First-principles data

r2SCAN meta-GGA predicts that K2CoSiO4 (#82) has a ΔE_f of -2.19 eV atom⁻¹.